Formula; Case; Theory; Remark; Average ΔE of reaction over the coverage range from zero to the present coverage [eV]
restructured bare (0001)-oriented beta-Si3N4 surface after exchanging 2.0 × 10¹⁴ N atoms/cm² for 3 F apiece; reaction N(surface) + 3/2 F2(g) → 3 F(surface) + 1/2 N2(g), 1.50 nm² supercell; HSE06//r2SCAN+rVV10; "not checked against measurements; a rebuilt layer, which a real surface needn't reach; its edge-sharing tetrahedra may be unusually reactive"; -16.62